{"compound": "rhombohedral Al2InBAs4", "space_group": "R3m", "system": "neutral antisite B on the As sublattice (B_{As}) (next to 3 Al and 1 In), 32-atom cell, from the pure elements", "method": "MACE-MPA-0 (machine-learned potential)", "defect formation enthalpy ΔHf [eV]": 2.2}